DFT results

compound & space group & theory & incompressibility [GPa] \\
\hline
Hf3Nb3SnSb & R3 & PET-OMat-S (machine-learned potential) & 127 \\